First-principles data

Formula  Symmetry  System  Method  Calculated gap between filled and empty levels [eV]
GeHf5N8  Pm  neutral Hf vacancy (site 3 of 5), 28-atom cell  HSE06@PBE  1.057
gallium antimonide-I  -  neutral Sb on the Ga site (Sb_{Ga}), 32-atom host supercell  GGA-PBE  0.000
WMoSe₂Te₂  P6̄m2, hexagonal  neutral W vacancy (V_{W}), 24-atom host supercell  rev-vdW-DF2  0.000
Ge3Si  R-3m  As substituting for Ge (site 2 of 3), under +1% of biaxial strain in the (0001) plane ({111} on the underlying cubic axes), 1 in 24  r²SCAN  0.000
In₄Sb₃As  P4̄3m, cubic  -  vdW-DF-cx  0.000
TiSnS₄  P3̄m1, trigonal  -  LDA  0.152
WMoS₂Te₂  P6̄m2, hexagonal  P at the Te position (P_{Te}), 1 out of 8  r2SCAN+rVV10  0.000
InGa₅P₅Sb  P3m1, trigonal  -  HSE06  0.175
CrOCl  -  Se substituting for Cl in a sheet, 12.5% Se  LDA  0.018
CdHgSTe  R3m, rhombohedral  -  rev-vdW-DF2  0.000
2H-molybdenum diselenide  -  Sb at the Mo position (Sb_{Mo}), 1 out of 8  r2SCAN+rVV10  0.000
HgZnSe₂  R3m, rhombohedral  In at the Hg position (In_{Hg}), in-plane biaxial strain of -1%, (0001) orientation (pseudocubic {111}), 1-in-7 substitution  PW91  0.000